Crystal	Case	Theory	Remark	Result
amorphous ternary oxide containing gallium and zinc in a mole ratio of 5 to 1	O atom (bonded to 2 Ga and 1 Zn; 2.59 Å from the defect) at an O vacancy with one H 2.1 Å away (charge -1; as H on metal; the missing O was bonded to 3 Ga; the metals nearest to the vacant site are Ga at 1.5 Å, Ga at 1.7 Å, Ga at 2.5 Å, Ga at 3.5 Å and Zn at 3.5 Å)	HSE06 on r²SCAN geometries	such values missed their lab check; a learned potential made the glass; metals trap two of the electrons	quadrupole coupling C_Q of ¹⁷O 5.23 MHz
amorphous In-Ga oxide (In:Ga = 2:1)	O atom (bonded to 3 In and 1 Ga; 3.11 Å from the defect) at an O vacancy (charge +2; the missing O was bonded to 2 In and 1 Ga; nearest metals Ga at 2.0 Å, In at 2.3 Å, In at 2.5 Å, Ga at 2.7 Å and In at 3.0 Å)	HSE06 on r²SCAN geometries	such values missed their lab check; a learned potential made the glass	quadrupole coupling C_Q of ¹⁷O 2.54 MHz
amorphous ternary oxide containing gallium and zinc in a mole ratio of 1 to 5	O atom (bonded to 1 Ga and 2 Zn; 3.13 Å from the defect) at interstitial H (charge -1; as H on metal; nearest metals Zn at 1.6 Å, Zn at 1.7 Å, Zn at 2.8 Å, Zn at 3.1 Å and Zn at 3.2 Å)	r2SCAN meta-GGA	such values missed their lab check; a learned potential made the glass; usually not the lowest form at this charge; includes a lasting rearrangement of the glass; the sign means little, as η is near 1	quadrupole coupling C_Q of ¹⁷O 4.61 MHz; field-gradient asymmetry η 0.94
amorphous indium gallium zinc oxide with an atomic ratio of In:Ga:Zn = 3:1:1	O atom (bonded to 3 In; 3.09 Å from the defect) at an O vacancy (charge +2; the missing O was bonded to 1 In and 2 Ga; nearest metals Ga at 2.1 Å, Ga at 2.2 Å, In at 2.8 Å, In at 3.4 Å and In at 3.5 Å)	LAK on r²SCAN geometries	such values missed their lab check; a learned potential made the glass	quadrupole coupling C_Q of ¹⁷O 3.50 MHz
amorphous In-Zn oxide (In:Zn = 1:5)	O atom (bonded to 2 In and 2 Zn; 2.86 Å from the defect) at interstitial H (charge +1; as a hydroxyl; nearest metals Zn at 2.3 Å, Zn at 2.4 Å, In at 2.5 Å, In at 2.7 Å and Zn at 2.9 Å)	r2SCAN meta-GGA	such values missed their lab check; a learned potential made the glass	quadrupole coupling C_Q of ¹⁷O 4.50 MHz; field-gradient asymmetry η 0.14
am-Ga2O3	O atom (bonded to 3 Ga; 2.68 Å from the defect) at an O vacancy holding two H (charge 0; as two H on metals; the missing O was bonded to 3 Ga; nearest metals Ga at 1.8 Å, Ga at 1.9 Å, Ga at 2.0 Å, Ga at 2.8 Å and Ga at 3.2 Å)	LAK on r²SCAN geometries	such values missed their lab check; a learned potential made the glass	quadrupole coupling C_Q of ¹⁷O 4.26 MHz
amorphous Ga-Zn oxide (Ga:Zn = 2:1)	O atom (bonded to 2 Ga and 2 Zn; 3.24 Å from the defect) at interstitial H (charge -1; as a hydroxyl; nearest metals Ga at 2.4 Å, Zn at 2.5 Å, Zn at 2.7 Å, Ga at 3.2 Å and Ga at 3.2 Å)	LAK on r²SCAN geometries	such values missed their lab check; a learned potential made the glass; metals trap two of the electrons	quadrupole coupling C_Q of ¹⁷O 1.95 MHz
amorphous ternary oxide containing indium and gallium in a mole ratio of 1 to 5	O atom (bonded to 1 In and 2 Ga at 1.81 to 2.57 Å), pristine, quenched model 3	r²SCAN with semicore states	such values missed their lab check; a learned potential made the glass; the sign means little, as η is near 1	quadrupole coupling C_Q of ¹⁷O 4.80 MHz